ilmenite silver metaantimonate, nonmagnetic calculation / r2SCAN / D_calc: 6.67 g/cm³ / cohesive energy per atom: 3.92 eV atom⁻¹
Cs₂TeSe₂ (space group Cmc2₁, no. 36) / r²SCAN+rVV10 / D_calc: 4.76 g/cm³ / energy relative to competing phases: -58 meV atom⁻¹ / cohesive energy per atom: 2.93 eV atom⁻¹
Nb₃ZrC₄ (space group R3̄m, no. 166) / r²SCAN+rVV10 / D_calc: 7.48 g/cm³ / energy relative to competing phases: 3 meV atom⁻¹ / cohesive energy per atom: 7.91 eV atom⁻¹ / density of states at the Fermi energy: 0.33 per eV per atom
orthorhombic lanthanum titanium trioxide (space group Pnma, no. 62) / r²SCAN+rVV10 / D_calc: 6.33 g/cm³ / energy relative to competing phases: -26 meV atom⁻¹ / cohesive energy per atom: 7.13 eV atom⁻¹ / density of states at the Fermi energy: 0.13 per eV per atom
V₅₄B (space group P4/mmm, no. 123), nonmagnetic calculation / r2SCAN / D_calc: 6.32 g/cm³ / cohesive energy per atom: 4.70 eV atom⁻¹ / density of states at the Fermi energy: 1.506 per eV per atom
AlGaCu₂Se₄ (space group I4̄, no. 82) / r²SCAN+rVV10 / D_calc: 5.22 g/cm³ / energy relative to competing phases: 1 meV atom⁻¹ / cohesive energy per atom: 3.88 eV atom⁻¹
Sc₅Se₈ (space group C2/m, no. 12) / r²SCAN+rVV10 / D_calc: 4.47 g/cm³ / energy relative to competing phases: 78 meV atom⁻¹ / cohesive energy per atom: 5.11 eV atom⁻¹ / density of states at the Fermi energy: 0.36 per eV per atom
YPm₁₅Se₈O₄₈ (space group P1, no. 1) / r2SCAN / D_calc: 6.53 g/cm³ / energy relative to competing phases: 49 meV atom⁻¹
YLa₄Te₇ (space group C2/m, no. 12) / r²SCAN+rVV10 / D_calc: 6.00 g/cm³ / cohesive energy per atom: 5.05 eV atom⁻¹ / density of states at the Fermi energy: 0.171 per eV per atom
TcTa₄ (space group I4/m, no. 87) / r2SCAN / D_calc: 15.88 g/cm³ / energy relative to competing phases: 17 meV atom⁻¹ / cohesive energy per atom: 7.87 eV atom⁻¹ / density of states at the Fermi energy: 0.76 per eV per atom
Ga₄Pt₄Rb (space group I4/m, no. 87) / r2SCAN / D_calc: 10.49 g/cm³ / energy relative to competing phases: 71 meV atom⁻¹ / cohesive energy per atom: 4.43 eV atom⁻¹ / density of states at the Fermi energy: 0.40 per eV per atom
YCu4Ge2 (space group P42/mnm) / r2SCAN / D_calc: 7.69 g/cm³ / energy relative to competing phases: 41 meV atom⁻¹ / cohesive energy per atom: 4.28 eV atom⁻¹ / density of states at the Fermi energy: 0.39 per eV per atom
scheelite-type HfSiO4 (space group I41/a) / r2SCAN / D_calc: 7.74 g/cm³ / energy relative to competing phases: 71 meV atom⁻¹ / cohesive energy per atom: 7.12 eV atom⁻¹ [experiment: density 7.76 g/cm³ (scheelite type)]
Ag2GeTe2S (space group Cmc21) / r²SCAN+rVV10 / D_calc: 5.82 g/cm³ / energy relative to competing phases: 59 meV atom⁻¹ / cohesive energy per atom: 3.17 eV atom⁻¹
KAl(SO4)2 (space group P-3m1) / r2SCAN / D_calc: 2.64 g/cm³ / energy relative to competing phases: 38 meV atom⁻¹ / cohesive energy per atom: 4.75 eV atom⁻¹ [experiment: KAl(SO4)2 (P321): density 2.75 g/cm³]
NdZrIr (space group P4/nmm) / r2SCAN / D_calc: 9.74 g/cm³ / energy relative to competing phases: -28 meV atom⁻¹ / density of states at the Fermi energy: 1.04 per eV per atom